At the r2SCAN+rVV10 level, the etch step (*Si)2(*SiH)Si(OH) + HF(g) → (*Si)(*SiH)SiF(OH) + *SiH (HF breaking the Si-Si back bond) on Si(100)-(2×1), with one OH and one H on each dimer, and every OH on the same side of the row (1.18 nm² cell) shows a length of the new Si-F bond in the product of 1.61 Å and a length of the new Si-H bond in the product of 1.49 Å.

According to r2SCAN+rVV10, the etch step (*O)3SiF + HF(g) + HF(g) → (*O)2SiF2 + *OH + HF(g) (HF breaking the Si-O back bond, with a second HF as the proton's relay) on OH-covered amorphous SiO2 (4.1 nm⁻²) (initial Si site coordination: 1 F at 1.59 Å + 3 O at 1.60/1.62/1.63 Å, A_cell = 1.45 nm²) (remark: one patch of a glass that a learned potential made; one site of one small amorphous model; the reference surface relaxed to a lower form; the surface is metastable, as it has a lower form) has a length of the new Si-F bond in the product of 1.58 Å and a length of the new O-H bond in the product of 0.96 Å.

According to r2SCAN+rVV10, the etch step (*N)3Si(NH2) + HF(g) + H2O(g) → (*N)2SiF(NH2) + *NH + H2O(g) (HF breaking the Si-N back bond, with H2O as the proton's relay) on Si3N4 (amorphous, surface NH2: 4.3 nm⁻², surface NH: 4.3 nm⁻²) (reaction site: Si, initial bonds to N: 1.73, 1.73, 1.79 and 1.79 Å, bond broken: 1.79 Å, cell area: 1.16 nm²) (remark: its edge-sharing tetrahedra may be unusually reactive; one patch of a glass that a learned potential made; one site of one small amorphous model; the surface is metastable, as it has a lower form) has a length of the new Si-F bond in the product of 1.66 Å and a length of the new N-H bond in the product of 1.01 Å.

According to r2SCAN+rVV10, the etch step (*Ge)(*GeH)(*Si)SiH + HF(g) + H2O(g) → (*Ge)(*GeH)(*Si)SiF + H2(g) + H2O(g) (HF replacing H, with H2O as the proton's relay) on H-terminated Si0.5Ge0.5(100)-(2×1) surface with one H per dimer atom (initial Si site coordination: 1 H at 1.49 Å + 1 Si at 2.36 Å + 2 Ge at 2.40/2.45 Å, A_cell = 1.22 nm²) (remark: one random arrangement of the alloy) has a length of the new Si-F bond in the product of 1.61 Å.